First-principles data

freestanding HfO₂ membrane with (001) faces and 6 cation layers, derived from the polar oIII polymorph (Pca2_1), polar c axis, 1×2 supercell, 2 OH⁻ adsorbed on the positive surface and as many H⁺ on the negative, 1 Ca substituting for Hf and 1 O vacancy, all per 52 Å² cell, dopants in the central layers
functional: r2SCAN on r2SCAN+rVV10 geometries
remark: not checked against measurements; includes a lasting rearrangement of the host; includes a rearrangement of a face
dopant solution energy per Ca atom, rock-salt CaO consumed and monoclinic HfO₂ released: -0.171 eV per Ca